Q: What does r²SCAN on HSE06 geometries give for the Ti_Hf–Ba_Hf complex in m-hafnium oxide (charge -3, spin 1/2, about C1 symmetry, nucleus: Hf with 7 O at 2.03 to 2.26 Å, 3.34 Å from the atom with the most spin) (remark: hardly checked against measurements for such a metal; the isotropic part lacks core polarization)?
A: The ¹⁷⁷Hf Fermi contact hyperfine interaction is 5.81 MHz and the dipolar ¹⁷⁷Hf hyperfine coupling constant T (A∥ = a_iso + 2T) is 0.33 MHz.

Q: What does PBE0-D3(BJ) on r²SCAN+rVV10 geometries give for the reaction Ta-O + H2S → Ta-SH + H-O of one molecule with one Ta-O bond in a-Ta2O5 (at one 2.02 Å bond picked as typical, with the attacked Ta bonded to 6 O, and the leaving O to 2 Ta at an angle of 167° to the bond) (remark: not checked against measurements; a learned potential made the glass; other bonds change too; the search is unsure in glasses with a metal)?
A: The initial-state energy (molecule next to the bond) referenced to the free gas and the bare glass is 0.88 eV.

Q: What does RPBE//rev-vdW-DF2 give for Ru(chd)(CO)3 adsorbed on Ru(10-15) precovered with 5.9 CO per nm² (1.69 nm² cell, chd: 1,3-cyclohexadiene) (remark: the same calculation in rev-vdW-DF2 missed its lab check on clean surfaces)?
A: The chemisorption or physisorption energy (negative if bound) is -0.51 eV.

Task: estimate the detailed balance with unit sticking on r²SCAN+rVV10//rev-vdW-DF2 result for surface-bound Al(CH3CH(CH2)CH3)3 on RuAl(100) with aluminum termination (remark: the same calculation in rev-vdW-DF2 missed its lab check on binding energies).
Answer: log10 of the rate constant for desorption in s⁻¹ at 200 °C 0.3, log10 of the rate constant for desorption in s⁻¹ at 300 °C 3.6 and log10 of the rate constant for desorption in s⁻¹ at 400 °C 5.9

Q: What does r²SCAN with semicore states give for an O atom (bonded to 2 Ga and 2 Zn at 1.89 to 2.22 Å) in amorphous gallium zinc oxide with an atomic Ga:Zn ratio of 1:1 (defect-free, quenched sample 8) (remark: such values missed their lab check; a learned potential made the glass)?
A: The nuclear quadrupole coupling constant C_Q of ¹⁷O is 2.92 MHz.

Task: estimate the DFT-HSE06 result for a Ga vacancy near the interface of HfO2 on GaAs(110) (1.1 Å into the GaAs from interface 2, the lower (110) face of GaAs against HfO2, at a site bonded to 3 As + 1 O) (remark: one site in one model; one charge is only metastable; the defect moves or rebonds away from this site; this method missed its lab check).
Answer: thermodynamic charge-state transition energy (+1/0) from the valence band top of GaAs -0.05 eV, trap depth below the GaAs conduction band edge, +1/0 transition 1.30 eV, trap energy ET − EV for the +1/0 transition, with respect to the a-HfO2 valence band 3.06 eV and EC − Et (+1/0, a-HfO2) 2.49 eV

Q: What does CCSD(T)//ωB97X-D3(BJ) give for the gas-phase dissociative electron attachment e⁻ + GaMe2(NC4H8) → GaMe2⁻ + NC4H8 (ligand: pyrrolidino) (remark: not checked against measurements)?
A: The thermodynamic threshold (T = 0 K) is 2.49 eV.

Task: estimate the r²SCAN+rVV10 result for interstitial oxygen near the interface between amorphous HfO2 and monolayer WSe2 (0.1 Å into the monolayer WSe2 from interface 1, bonded to 1 Hf + 1 Se at charge 0, bonded to 3 Hf at charge -2) (remark: one site in one model; shallow levels aren't counted; the defect moves or rebonds away from this site; its depth differs with its charge).
Answer: charge state stable throughout the bandgap of single-layer WSe2 -2 e